PBEsol predicts that monoclinic Sn2Si4GeC [Pm] has a density of states within about 0.4 eV of the Fermi level of 0.169 states/eV per atom and an energy of mixing from Sn2Ge5C and Sn2Si5C in the Pm structure of -8.176 meV/atom.
BLYP gives As_P in tetragonal AgZnPS4 [I-4] (1-in-5 replacement) a theoretical widest gap near the Fermi level of 1.774 eV and a theoretical gap between filled and empty levels of 1.774 eV. When undoped AgZnPS4 (phase not stated) is measured, the band gap is 2.76 eV.